{"formula": "γ-zirconium phosphate (Zr(H2PO4)(PO4)·2H2O)", "case": "n-type carriers", "xc": "r2SCAN+SOC", "remark": "The electrons are so heavy that they may hop rather than move in bands, which the calculation assumes", "Seebeck coefficient at 600 K and a carrier concentration of 1e+18 cm⁻³ [μV/K]": -778, "Seebeck coefficient at 600 K and a carrier concentration of 1e+19 cm⁻³ [μV/K]": -580, "Seebeck coefficient at 600 K and a carrier concentration of 1e+20 cm⁻³ [μV/K]": -382, "Seebeck coefficient at 600 K and a carrier concentration of 1e+21 cm⁻³ [μV/K]": -190}